First-principles data

- (110) NbAs$_2$ surface (#12), 9.3 Å thick: MS2 E$_{vac}$ − E$_F$ 5.0 eV
- WMoS3Se, Sb substituting for Se in a sheet, 1 in 6: DFT (PBEsol) (remark: doubtful) E$_{vac}$ − E$_F$ 5.3 eV
- TaMn2Ge (Fm-3m), (110) surface, 10.4 Å film: DFT (PBEsol) E$_{vac}$ − E$_F$ 4.5 eV
- Ta3Mo5 (I4mm), (100) surface, 11.2 Å film: r2SCAN+SOC E$_{vac}$ − E$_F$ 4.6 eV